crystal, symmetry, method, result
AgPd2Te4, Fd-3m, r²SCAN+rVV10, plasma frequency 2.82 eV; r.m.s. Fermi speed 3.66 ×10⁵ m/s; ρ0λ product 24.6 ×10⁻¹⁶ Ω m²
triclinic K₂Pu₃O₈(SeO₃)₂, P1̄, r²SCAN, cell volume per atom 17 A^3/atom